Simulation summary

Y3BiO6 [R-3], electrons | r2SCAN + SOC (remark: The electrons are so heavy that they may hop rather than move in bands, which the calculation assumes) | Seebeck coefficient S at T = 900 K and doping concentration 1e+18 cm⁻³ -756 uV/K | Seebeck coefficient S at T = 900 K and doping concentration 1e+19 cm⁻³ -558 uV/K | Seebeck coefficient S at T = 900 K and doping concentration 1e+20 cm⁻³ -358 uV/K | Seebeck coefficient S at T = 900 K and doping concentration 1e+21 cm⁻³ -149 uV/K
RuSbS [P2₁/c], p-type transport | r2SCAN + SOC (remark: The undoped crystal's own electrons and holes change the coefficient by 10 μV/K or more up to 10¹⁹ per cm³ at 900 K, and the second set's often at heavier doping and lower temperature too. Those values hang on the gap, and on giving electrons and holes the same relaxation time. r2SCAN usually makes a gap too narrow. HSE06 gives these bands a gap of 1.49 eV) | Seebeck coefficient S at T = 900 K and doping concentration 1e+18 cm⁻³ 378 uV/K | Seebeck coefficient S at T = 900 K and doping concentration 1e+19 cm⁻³ 591 uV/K | Seebeck coefficient S at T = 900 K and doping concentration 1e+20 cm⁻³ 407 uV/K | Seebeck coefficient S at T = 900 K and doping concentration 1e+21 cm⁻³ 213 uV/K